Simulation summary

monoclinic Ba6PN2 (010) surface (C2/m), 6.2 Å film by TM -> work function 2.38 eV
tetragonal Ti5NiGa4 (110) surface (P4/mmm), 7.8 Å film by optB88-vdW -> work function 3.85 eV
BaRh2Zn (R-3m), (10-10) surface, 7.7 Å film by DFT-PBEsol -> work function 3.49 eV
Sc2HfCu, (110) surface slab, about 9 Å thick (on the ordered crystal's own axes) by HISS -> work function 3.14 eV
tetragonal Si2C (100) surface (I-4m2), 6.5 Å film by DFT (LDA) (remark: doubtful: the k-mesh, or the interpolation on it, may be too coarse) -> work function 4.67 eV
Hf6In2S (Fm-3m), (111) surface, 15.8 Å film by r2SCAN+D3(BJ) -> work function 4.02 eV
Ag2In2Sn (P4/mbm), (101) surface, 7.6 Å film by DFT-r2SCAN -> work function 4.10 eV
orthorhombic Sc6Rh5Ge (001) surface (Immm), 20.5 Å film by DFT-r2SCAN -> work function 3.79 eV
monoclinic Ca5Ag (100) surface (C2/m), 12.1 Å film by DFT-r2SCAN -> work function 2.91 eV
orthorhombic MgRh2Si (001) surface (Cmcm), 10.5 Å film by DFT-PBEsol -> work function 4.18 eV
rhombohedral Au (0001) surface (R-3m), 21.4 Å film by DFT-r2SCAN (remark: doubtful) -> work function 5.19 eV; vs measured: Au (fcc (A1), Fm-3m): work function = 4.9 eV
tetragonal Fe5CoNi4 (101) surface (P4/m), 8.9 Å film by DFT-PBEsol -> work function 4.35 eV
trigonal LaYZn2In2 (11-20) surface (P-3m1), 4.6 Å film by DFT-PBEsol -> work function 3.88 eV
tetragonal Np2Pd2In (100) surface (P4/mbm), 3.8 Å film by PBEsol+SOC (remark: not the ground state) -> work function 3.29 eV
hexagonal Ti (10-11) surface (P6/mmm), 15.9 Å film by DFT-r2SCAN -> work function 4.01 eV; vs measured: Ti (P63/mmc): work function = 4.33 eV (clean surface in vacuum)
tetragonal YbGa2Al2 (100) surface (I4/mmm), 4.1 Å film by DFT-PBEsol -> work function 4.20 eV
GeRhTe3, neutral Rh vacancy in a sheet, 30-atom cell by DFT-PBEsol (remark: doubtful: a missing or small moment may come from starting with too little spin, or none) -> work function 4.94 eV
TaMo10 (C2/m), (100) surface, 11.2 Å film by DFT-PBEsol -> work function 3.82 eV
monoclinic CoNiTe4 (010) surface (C2/m), 5.7 Å film by DFT-PBEsol -> work function 4.76 eV
monoclinic Y5HfP6 (010) surface (C2/m), 11.7 Å film by DFT-PBEsol -> work function 3.43 eV
Sr2InSn (P21/m), (100) surface, 12.5 Å film by r2SCAN+SOC -> work function 3.05 eV
WCrB (Immm), (100) surface, 7.6 Å film by DFT-HSE06 -> work function 4.41 eV
monoclinic Ta2Te3 (C2/m), two-dimensional (2D) nanosheet, 1 layer by DFT-PBEsol -> work function 4.51 eV
TaWS2Se2, two-dimensional (2D) nanosheet by DFT (LDA) (remark: doubtful) -> work function 5.95 eV